{"compound": "AlTaO4 (aluminum tantalate)", "space_group": "Cmmm", "method": "PBEsol", "lowest optical phonon at the zone centre (negative if imaginary) [cm⁻¹]": 108.0}
{"compound": "PdS2Cl6", "space_group": "P-1", "method": "HSE06+D3", "lattice constant a [Å]": 4.536, "lattice constant b [Å]": 6.753, "lattice constant c [Å]": 8.230, "density [g/cm³]": 2.637, "mean distance to the nearest neighbour [Å]": 2.096, "shortest distance from Cl to its first shell of neighbours [Å]": 1.993}
{"compound": "La2PtNiZn4", "space_group": "Amm2", "method": "PBEsol", "calculated band gap [eV]": 0.00}
{"compound": "LaZnSi", "space_group": "Imma", "method": "r2SCAN", "energy of formation [eV per atom]": -0.64}
{"compound": "Ir2RhNi", "space_group": "I-4m2", "method": "r2SCAN", "lowest optical phonon at the zone centre (negative if imaginary) [cm⁻¹]": 142.9}
{"compound": "Rb2K3AgO2Te", "space_group": "Pmm2", "method": "SCAN+rVV10", "calculated smallest direct gap [eV]": 1.659}
{"compound": "BaSiO3 (barium metasilicate)", "space_group": "R-3m", "system": "-1.5% uniaxial strain parallel to [1-100]", "method": "PBEsol", "lowest optical phonon at the zone centre (negative if imaginary) [cm⁻¹]": 106.3, "mean electronic relative permittivity": 3.984, "long-wavelength refractive index (mean over directions)": 1.996, "expt.": "unstrained BaSiO3 (amorphous): refractive index = 1.646 (at 589 nm)"}
{"compound": "Rb2PdCl4", "space_group": "P4/mmm", "system": "on the lattice of K2PdCl4", "method": "LAK", "mean electron mass [electron masses]": 1.00}
{"compound": "HfMoC", "space_group": "P31m", "method": "PBEsol", "density of states within about 0.2 eV of the Fermi level [states/eV per atom]": 0.587, "shear modulus (Hill average) [GPa]": 129.7, "Young's modulus (Hill average) [GPa]": 330.5, "elastic constant C11 [GPa]": 418.1, "elastic constant C12 [GPa]": 146.4, "elastic constant C13 [GPa]": 161.5}
{"compound": "In3Au3AlAs7", "space_group": "R3m", "method": "MACE-MPA-0 (machine-learned potential)", "shear modulus (Hill average) [GPa]": 14.18, "Young's modulus (Hill average) [GPa]": 39.32, "elastic constant C11 [GPa]": 85.70, "elastic constant C12 [GPa]": 49.30, "elastic constant C13 [GPa]": 41.29, "elastic constant C33 [GPa]": 83.34}
{"compound": "CaAl2GaSi", "space_group": "I4mm", "system": "fixed BaAl2GaSi cell", "method": "HSE06", "lowest optical phonon at the zone centre (negative if imaginary) [cm⁻¹]": 94.70}
{"compound": "hexagonal diamond silicon", "system": "+0.5% uniaxial strain parallel to [0001]", "method": "HSE06", "calculated smallest direct gap [eV]": 1.770, "expt.": "unstrained Si (Fd-3m): smallest direct gap = 3.4 eV (298 K, at Γ)"}
{"compound": "Ca3NbO4", "space_group": "P2/c", "method": "r2SCAN", "volume [Å³ per atom]": 12.6}
{"compound": "KLaO2", "space_group": "P63/mmc", "method": "SevenNet-l3i5 (machine-learned potential)", "bulk modulus [GPa]": 67}
{"compound": "Ag2Au2Sn", "space_group": "Cm", "method": "vdW-DF-cx", "density of states within about 0.4 eV of the Fermi level [states/eV per atom]": 0.295}
{"compound": "Cs3PS4", "space_group": "I-43m", "method": "PBEsol", "lowest optical phonon at the zone centre (negative if imaginary) [cm⁻¹]": 34.05, "mean electronic relative permittivity": 3.624, "long-wavelength refractive index (mean over directions)": 1.904, "birefringence (extraordinary less ordinary index)": 0.000}